Cu2CdTe3O8Cl2 in P2/c was studied in r2SCAN+U+rVV10, where its electric field gradient (EFG) Vzz at chlorine nuclei equals 6.01 ×10²¹ V/m², its asymmetry parameter of the electric field gradient at Cl equals 0.26, its modulus of the chlorine nuclear quadrupole coupling e²Qq/h equals 11.9 MHz and its highest ν_NQR(Cl) equals 6.00 MHz.
Within r²SCAN, Hf2 Pd2 Sc1 in P4/mbm is found to have an electric field gradient (EFG) Vzz at scandium nuclei of 3.99 ×10²¹ V/m², an asymmetry parameter of the electric field gradient at Sc of 0.00, a modulus of the scandium nuclear quadrupole coupling e²Qq/h of 21.2 MHz, a highest ν_NQR(Sc) of 4.54 MHz, an electric field gradient (EFG) Vzz at hafnium nuclei of 10.6 ×10²¹ V/m² and an asymmetry parameter of the electric field gradient at Hf of 0.18.
Within r²SCAN, B6 Co21 Sn2 in Fm-3m is found to have an electric field gradient (EFG) Vzz at tin nuclei of 0.00 ×10²¹ V/m², an electric field gradient (EFG) Vzz at boron nuclei of 0.36 ×10²¹ V/m², an asymmetry parameter of the electric field gradient at B of 0.00, a modulus of the boron nuclear quadrupole coupling e²Qq/h of 0.353 MHz and a highest ν_NQR(B) of 0.176 MHz.
Ge1 O1 Zr3 in Cmcm was studied in r²SCAN, where its electric field gradient (EFG) Vzz at germanium nuclei equals 2.65 ×10²¹ V/m², its asymmetry parameter of the electric field gradient at Ge equals 0.22, its modulus of the germanium nuclear quadrupole coupling e²Qq/h equals 12.6 MHz, its highest ν_NQR(Ge) equals 2.09 MHz, its electric field gradient (EFG) Vzz at oxygen nuclei equals 2.63 ×10²¹ V/m² and its asymmetry parameter of the electric field gradient at O equals 0.15.
Within r²SCAN, Co3 In16 Zr4 in P4/mmm is found to have an electric field gradient (EFG) Vzz at zirconium nuclei of 2.29 ×10²¹ V/m², an asymmetry parameter of the electric field gradient at Zr of 0.16, a modulus of the zirconium nuclear quadrupole coupling e²Qq/h of 9.75 MHz and a highest ν_NQR(Zr) of 2.91 MHz.
Ge2 O7 S1 in Pmn21 was studied in r2SCAN+rVV10, where its electric field gradient (EFG) Vzz at germanium nuclei equals 8.18 ×10²¹ V/m², its asymmetry parameter of the electric field gradient at Ge equals 0.36, its modulus of the germanium nuclear quadrupole coupling e²Qq/h equals 38.8 MHz, its highest ν_NQR(Ge) equals 6.40 MHz, its electric field gradient (EFG) Vzz at sulfur nuclei equals -7.97 ×10²¹ V/m² and its asymmetry parameter of the electric field gradient at S equals 0.55.
Within r2SCAN+rVV10, C18H15Cl3CoN2 in P-1 is found to have an electric field gradient (EFG) Vzz at cobalt nuclei of -4.37 ×10²¹ V/m², an asymmetry parameter of the electric field gradient at Co of 0.68, a modulus of the cobalt nuclear quadrupole coupling e²Qq/h of 44.4 MHz and a highest ν_NQR(Co) of 9.04 MHz.
Within r2SCAN+rVV10, CsInNpSe3 in P21/m is found to have an electric field gradient (EFG) Vzz at cesium nuclei of 6.69 ×10²¹ V/m², an asymmetry parameter of the electric field gradient at Cs of 0.90, a modulus of the cesium nuclear quadrupole coupling e²Qq/h of 0.554 MHz, a highest ν_NQR(Cs) of 0.108 MHz, an electric field gradient (EFG) Vzz at indium nuclei of -7.13 ×10²¹ V/m² and an asymmetry parameter of the electric field gradient at In of 0.38.
Within r2SCAN+rVV10, C18H17Cl2NO5 in P1 is found to have an electric field gradient (EFG) Vzz at nitrogen nuclei of -2.45 ×10²¹ V/m², an asymmetry parameter of the electric field gradient at N of 0.06, a modulus of the nitrogen nuclear quadrupole coupling e²Qq/h of 1.21 MHz and a highest ν_NQR(N) of 0.925 MHz.
K2 Mg1 Te6 U2 in C2/m was studied in r2SCAN+rVV10, where its electric field gradient (EFG) Vzz at potassium nuclei equals -0.99 ×10²¹ V/m², its asymmetry parameter of the electric field gradient at K equals 0.02, its modulus of the potassium nuclear quadrupole coupling e²Qq/h equals 1.44 MHz, its highest ν_NQR(K) equals 0.721 MHz, its electric field gradient (EFG) Vzz at magnesium nuclei equals -0.12 ×10²¹ V/m² and its asymmetry parameter of the electric field gradient at Mg equals 0.40.
LiPtBi2 in P-3m1 was studied in r²SCAN, where its electric field gradient (EFG) Vzz at lithium nuclei equals -0.16 ×10²¹ V/m², its asymmetry parameter of the electric field gradient at Li equals 0.00, its modulus of the lithium nuclear quadrupole coupling e²Qq/h equals 0.150 MHz, its highest ν_NQR(Li) equals 0.075 MHz, its electric field gradient (EFG) Vzz at bismuth nuclei equals 10.2 ×10²¹ V/m² and its asymmetry parameter of the electric field gradient at Bi equals 0.00.
KCu2InF8 in I422 was studied in r2SCAN+U, where its electric field gradient (EFG) Vzz at fluorine nuclei equals 10.8 ×10²¹ V/m² and its asymmetry parameter of the electric field gradient at F equals 0.40.
Ca2Cu3 in Immm was studied in r²SCAN, where its electric field gradient (EFG) Vzz at calcium nuclei equals -1.89 ×10²¹ V/m², its asymmetry parameter of the electric field gradient at Ca equals 0.78, its modulus of the calcium nuclear quadrupole coupling e²Qq/h equals 1.87 MHz and its highest ν_NQR(Ca) equals 0.374 MHz.
Within r²SCAN, (NH4)3Al2(PO4)3 in C2/c is found to have an electric field gradient (EFG) Vzz at aluminum nuclei of -0.65 ×10²¹ V/m², an asymmetry parameter of the electric field gradient at Al of 0.61, a modulus of the aluminum nuclear quadrupole coupling e²Qq/h of 2.31 MHz and a highest ν_NQR(Al) of 0.651 MHz.
C4H6O2N2 in P21/c was studied in r2SCAN+rVV10, where its electric field gradient (EFG) Vzz at oxygen nuclei equals -13.0 ×10²¹ V/m², its asymmetry parameter of the electric field gradient at O equals 0.63, its modulus of the oxygen nuclear quadrupole coupling e²Qq/h equals 8.04 MHz, its highest ν_NQR(O) equals 2.26 MHz, its electric field gradient (EFG) Vzz at nitrogen nuclei equals -6.92 ×10²¹ V/m² and its asymmetry parameter of the electric field gradient at N equals 0.47.
Within r2SCAN+U, Mn5 O24 P6 Sb1 in P1 is found to have an electric field gradient (EFG) Vzz at antimony nuclei of 5.04 ×10²¹ V/m², an asymmetry parameter of the electric field gradient at Sb of 0.08, a modulus of the antimony nuclear quadrupole coupling e²Qq/h of 66.2 MHz and a highest ν_NQR(Sb) of 19.8 MHz.